First-principles data

| Compound | Symmetry | Case | Functional | Remark | Result |
|---|---|---|---|---|---|
| CoPdCu | No. 164 | biaxially strained by +1.5% in the (0001) plane, cell otherwise fixed | PW91 | - | average DOS within approximately ±0.2 eV of the Fermi level 0.965 states/eV per atom; spin polarisation in the vicinity of the Fermi level -64.28 %; largest local magnetic moment (spin contribution) 1.817 μB |
| L10 AgAu | P4/mmm | +2% uniaxial strain along [100] | r2SCAN+D4 | - | average DOS within approximately ±0.2 eV of the Fermi level 0.273 states/eV per atom; Fermi velocity averaged over the Fermi surface 13.08 10⁵ m/s |
| SnGe | No. 44 | (100) in-plane biaxial strain of -1.2% | PBEsol | doubtful | average DOS within approximately ±0.2 eV of the Fermi level 0.105 states/eV per atom |
| CuZn3O4 | No. 12 | - | LDA | - | average DOS within approximately ±0.2 eV of the Fermi level 0.173 states/eV per atom; spin polarisation in the vicinity of the Fermi level 0.22 %; largest local magnetic moment (spin contribution) 0.489 μB |
| VTi3Si3Ge | Pm | - | r2SCAN+SOC | - | average DOS within approximately ±0.2 eV of the Fermi level 0.561 states/eV per atom |
| MnFeCoSn | F-43m | - | PBEsol | - | average DOS within approximately ±0.2 eV of the Fermi level 0.804 states/eV per atom; Fermi velocity averaged over the Fermi surface 1.631 10⁵ m/s; spin polarisation in the vicinity of the Fermi level 70.47 %; largest local magnetic moment (spin contribution) 2.731 μB |
| titanium monofluoride | No. 131 | at 10 GPa | r²SCAN | - | average DOS within approximately ±0.2 eV of the Fermi level 0.898 states/eV per atom |
| Si3C2Ge | Imm2 | -4.5% biaxial strain in the (001) plane | PBEsol | - | average DOS within approximately ±0.2 eV of the Fermi level 0.149 states/eV per atom; average in-plane stress (σ_xx + σ_yy)/2 (tensile > 0) -14.87 GPa |